Calculated properties

When Be2Cd2STe3 (space group P-4m2) is calculated with PBEsol, the reciprocal of the direction-averaged inverse hole effective mass is 0.241 m_0, the shear modulus (VRH average) is 20.99 GPa, the Young's modulus (Voigt–Reuss–Hill average) is 55.83 GPa, the elastic stiffness coefficient c11 is 86.46 GPa and the elastic stiffness coefficient c12 is 29.82 GPa. We ran vdW-DF-C09 on SrZn2P2 (space group P-3m1) and found that its reciprocal of the direction-averaged inverse hole effective mass is 0.206 m_0. We ran r2SCAN on Na2YBiTe4 (space group P2/m) and found that its reciprocal of the direction-averaged inverse hole effective mass is 0.389 m_0. We ran PBEsol on TiSn3C4 (space group P3m1) and found that its reciprocal of the direction-averaged inverse hole effective mass is 0.444 m_0, its shear modulus (VRH average) is 71.73 GPa, its Young's modulus (Voigt–Reuss–Hill average) is 184.5 GPa, its elastic stiffness coefficient c11 is 264.2 GPa and its elastic stiffness coefficient c12 is 102.3 GPa. We ran rVV10 on SbNSe (space group P2_1/c) and found that its reciprocal of the direction-averaged inverse hole effective mass is 0.303 m_0, its Γ-point frequency of the computational cell's topmost phonon branch is 2284 cm-1 and its Poisson's ratio (Voigt–Reuss–Hill average) is 0.264. We ran vdW-DF on SrAlAuS3 (space group Cmcm) and found that its reciprocal of the direction-averaged inverse hole effective mass is 0.929 m_0. When Al4Sn2TeS (space group I-4) is calculated with OFR2 (remark: doubtful), the reciprocal of the direction-averaged inverse hole effective mass is 0.536 m_0. We ran PBEsol on Sc3Tl2InS6 (space group C2/m) and found that its reciprocal of the direction-averaged inverse hole effective mass is 0.278 m_0, its shear modulus (VRH average) is 32.61 GPa, its Young's modulus (Voigt–Reuss–Hill average) is 82.06 GPa, its Poisson's ratio (Voigt–Reuss–Hill average) is 0.258 and its aggregate compressional wave velocity VP is 4.328 km/s. We ran HLE17 on Ag2AlGaS4 (space group I-4) (remark: doubtful) and found that its reciprocal of the direction-averaged inverse hole effective mass is 0.983 m_0. We ran mTASK on MgBiSe2Br (space group C2/m) (remark: doubtful) and found that its reciprocal of the direction-averaged inverse hole effective mass is 1.151 m_0. We ran r2SCAN on Sc2YAlN4 (space group P4mm) and found that its reciprocal of the direction-averaged inverse hole effective mass is 0.441 m_0. When CaCdSe2 (space group R-3m) is calculated with r2SCAN (remark: doubtful), the reciprocal of the direction-averaged inverse hole effective mass is 0.469 m_0.